Crystal & Space group & Theory & Volume per atom [Å^3/atom] \\
\hline
K3RbBeP2 & R3m & PET-OMat-S (machine-learned potential) & 34 \\